According to r2SCAN+rVV10//rev-vdW-DF2, Ir(CH₂CHCH₂)₂(CH₂CCH₂)(a) → Ir(CH₂CHCH₂)₂(a) + CH₂CCH₂(a) on the iridium (111) surface (remark: this method puts whole depositions too far uphill) has an energy of reaction with all species adsorbed separately of -0.40 eV.

According to optB88-vdW//rev-vdW-DF2, the reaction MoCl₄* + SiH₃* → MoCl₃* + SiH₃Cl* on the Si-terminated Mo₃Si(110) surface (remark: this method puts whole depositions too far uphill) has an energy of reaction with all species adsorbed separately of -0.53 eV.

At the optB88-vdW//rev-vdW-DF2 level, bond scission in CH₃CH₂CH₃* yielding CH₃CH₂CH₂* + H* on hexagonal MoSi₂(101̄1) terminated by Si atoms (remark: not checked against measurements) shows an energy of reaction with all species adsorbed separately of -0.23 eV.

According to r2SCAN+rVV10, the etch step *RuBr + *Br → RuBr2(g) (the Ru is an adatom, and takes Br from the terrace) on Ru(0001) with 4.0 Br/nm² on the terrace (surface unit cell of 1.01 nm²) (remark: not checked against measurements; the open-shell product is less sure) has a ΔE_rxn (to separated products) of 5.16 eV, a desorption energy of the product molecule of 5.09 eV and an E_des of the product from its lowest-energy adsorbed state found of 5.23 eV.

According to r2SCAN+rVV10, the etch step H(g) → H (on its neighbour Si), with the surface's Ge-Si parted (the first reaction of H• near the Ge-Si back bond of (*Si)2(*SiF)GeF) on Si0.5Ge0.5(100)-(2×1), with one F on each dimer atom (at a site where one Si atom starts bonded to Si at 2.35, Ge at 2.39, Ge at 2.40, Ge at 2.40 Å, 1.22 nm² cell) (remark: not checked against measurements; one random arrangement of the alloy) has an E(product) − E(separated reactants) of -1.24 eV.

At the ωB97M-V//r2SCAN+rVV10 level, the reaction O-H* + Ru(cymene)(chd) → O-Ru(cymene)(chd·H)* (Ru(cymene)(chd) = (1,3-cyclohexadiene)(p-cymene)ruthenium) on amorphous SiO₂ surface bearing 4.1 OH groups per nm² (1.45 nm² surface unit cell) (remark: not checked against measurements; one patch of a glass that a learned potential made; the slab has a lower form) shows an adsorbed-product state energy with respect to the isolated reactants of -1.32 eV.

According to rev-vdW-DF2, the reaction Al(N(CH3)2)(CH3)* → Al(CH3)* + N(CH3)2* on Mo(321) (remark: this method puts whole depositions too far uphill) has an energy of reaction with all species adsorbed separately of -0.70 eV.

According to HSE06-D3(BJ)//r2SCAN+rVV10, the reaction MoCl5 → MoCl4* + Cl* at a full inhibitor layer of butyl(dimethylamino)dimethylsilane (bound by SiMe2(nBu)(NMe2) + H* → SiC6H15* + C2H7N; 2.7 per nm²), less one molecule per cell, on amorphous Al₂O₃ surface bearing 7.2 OH groups per nm² (1.11 nm² surface unit cell) (remark: not checked against measurements; one patch of a glass that a learned potential made; the reference layer relaxed to a lower form; the slab has a lower form) has an adsorbed-product state energy with respect to the isolated reactants of -0.90 eV.

At the optB88-vdW//rev-vdW-DF2 level, the dissociation of adsorbed CH₂CHCHCH₂ into adsorbed CH₂CHCCH₂ and H on Rh(211) (remark: not checked against measurements) shows an energy of reaction with all species adsorbed separately of 0.56 eV.

At the r2SCAN+rVV10//rev-vdW-DF2 level, the reaction Al(CH₃)₂* + TaBr₅* → Al(CH₃)₂Br* + TaBr₄* on the Al-terminated Al₃Ta(110) surface (remark: this method puts whole depositions too far uphill) shows an energy of reaction with all species adsorbed separately of -1.48 eV.

According to r2SCAN+rVV10, the etch step *OH + *OH → *O + H2O(g) (H2O forming from OH and a neighbouring OH; once the site has reacted with 2 HF) on bare rutile TiO2(110) (1.15 nm² cell) (remark: not checked against measurements; sensitive to the slab's thickness; the initial surface may have a lower form) has a ΔE_rxn (to separated products) of 2.21 eV and a ΔE to the adsorbed final state, prior to desorption of 0.51 eV.

At the optB88-vdW//r2SCAN+rVV10 level, the reaction MoO2Br2 → MoO2Br* + Br* at a full inhibitor layer of bis(dimethylamino)dimethylsilane (bound by SiMe2(NMe2)2 → SiC4H12N* + C2H6N*; 1.1 per nm²) on bare TiN(100) (1.78 nm² cell) (remark: not checked against measurements) shows an adsorbed-product state energy with respect to the isolated reactants of -3.82 eV.

At the RPBE//rev-vdW-DF2 level, SiH₃SiH₂* dissociation to SiH₃* + SiH₂* on Si-terminated TiSi₂ (C54) (111) (remark: not checked against measurements) shows an energy of reaction with all species adsorbed separately of -0.08 eV.

At the r2SCAN+rVV10 level, the reaction MoO2Cl2 → MoO2Cl* + Cl* (dissociative adsorption) on bare Cu(110) (1.08 nm² cell) (remark: not checked against measurements; a structure isn't fully relaxed) shows a reaction energy at the most stable site found, from separated reactants to product of -3.12 eV.

At the r2SCAN+rVV10 level, the etch step *Al + *Cl → AlCl(g) (the Al is an adatom, and takes Cl from the terrace) on Cl-covered RuAl(110) (1.0 Cl/nm² on the terrace) (surface unit cell of 1.00 nm²) (remark: not checked against measurements; r2SCAN+rVV10's magnetism here may be an artefact) shows a ΔE_rxn (to separated products) of 3.21 eV, a ΔE to the adsorbed final state, prior to desorption of -0.28 eV and a desorption energy of the product molecule of 3.49 eV.

At the rev-vdW-DF2 level, the reaction CH3* → CH2* + H* on Si-terminated ZrSi2(021) (axes c < a < b) (remark: not checked against measurements) shows an energy of reaction with all species adsorbed separately of 0.31 eV.